Simulation summary

With r2SCAN, we obtain for Ca4Sb2Te (No. 122) a bulk elastic modulus of 41 GPa.
Calculations on GeIrO4 (Cmmm) with r2SCAN yield a bulk elastic modulus of 267 GPa.